CH2CH2I on Rh(111) with 5.0 preadsorbed I atoms per nm², 1.01 nm² cell by rev-vdW-DF2 (remark: an adsorbed state may be short-lived) => net Bader charge on the adsorbate -0.03 e, work function change on adsorption -0.25 eV, highest harmonic wavenumber of the adsorbate 3052 cm-1
ordered ZnSe0.25S0.75 (space group P-43m), Br(S), an ordered alloy by DD-RSH-CAM (remark: a charge may not be stable; a further charge may be stable; this method missed its lab check) => highest stable charge 1 e, lowest stable charge -1 e
bare InP(110), surface In atom (bonded to 2 P, and to F and N of the adsorbate; 0.5 Å below the adsorbate-free surface's top heavy atom) beside reacted NF3 (split into N (on In and P), 2 × F (on P) and F (on In)), coverage 0.68 per nm² by r2SCAN+rVV10 (remark: other products may be lower) => shortest bond length In-P 2.53 Å, longest bond length In-P 2.55 Å, bond length In-F (to the adsorbate) 1.99 Å, bond length In-N (to the adsorbate) 2.43 Å
a-HfO2/a-SiO2 stack, interstitial O (charge 0; 0.3 Å into the amorphous HfO2 from the interface; nearest its centre are O at 0.0 Å, O at 1.4 Å and Si at 1.7 Å) in a stack by PBEsol on HSE06 geometries (remark: atoms' shifts narrowly missed their lab check; one small model of the interface; a lower structure may be missing) => initial-state O 1s binding-energy shift caused by the defect (one atom 1.4 Å from the defect's centre) 1.45 eV, initial-state Si 2p binding-energy shift caused by the defect (one atom 1.7 Å from the defect's centre) 0.14 eV, initial-state Hf 4f binding-energy shift caused by the defect (one atom 2.2 Å from the defect's centre) -0.43 eV, initial-state O 1s binding-energy shift caused by the defect (one atom 2.5 Å from the defect's centre) 0.03 eV, initial-state O 1s binding-energy shift caused by the defect (one atom 2.6 Å from the defect's centre) -0.20 eV, initial-state O 1s binding-energy shift caused by the defect (one atom 2.7 Å from the defect's centre) 0.07 eV
aqueous equilibrium [Ge(C3H2O4)(OH)3(H2O)]⁻ + C3H4O4 ⇌ [Ge(C3H2O4)2(OH)(H2O)]⁻ + 2 H2O, ligand, in any protonation state: malonate by r2SCAN-D4/SMD//B3LYP-D4 with 12 explicit outer waters (remark: not checked against measurements, and ωB97M-V/SMD's mean absolute error on binding constants is 2.5 log units) => log10 of the equilibrium constant at 25 °C 4.8
an O vacancy with 2 N in place of 2 O beside it near the interface of amorphous SiO2 on amorphous InGaZnO4, 6.4 Å into the amorphous InGaZnO4 from interface 1 by HSE06 hybrid DFT (remark: one site in one model; a metastable level; the glass itself may hold the carrier; a nearby site is lower; a lower state of another sort isn't counted; includes a wider rearrangement of the stack; this method missed its lab check) => transition level above valence band of amorphous InGaZnO4 (+3/+2) 1.73 eV
the aqueous equilibrium [Ta(HPO4)(OH)4(H2O)]⁻ + H3PO4 ⇌ [Ta(HPO4)(H2PO4)(OH)3]⁻ + 2 H2O, ligand, in any protonation state: phosphate by ωB97M-V/C-PCM//B3LYP-D4 with no outer waters (remark: not checked against measurements, and ωB97M-V/SMD's mean absolute error on binding constants is 9.3 log units) => log10 of the equilibrium constant at 25 °C 10.2
reaction RuCl2(CO)3* → RuCl2(CO)2* + CO* on Al-terminated RuAl(100) whose surface already holds 3.7 C2H5 per nm², 1.07 nm² cell by r2SCAN+rVV10//rev-vdW-DF2 (remark: the same calculation in rev-vdW-DF2 missed its lab check on clean surfaces' barriers; it binds differently on the clean surface) => energy of the transition state less that on the clean surface, both relative to the gas 1.02 eV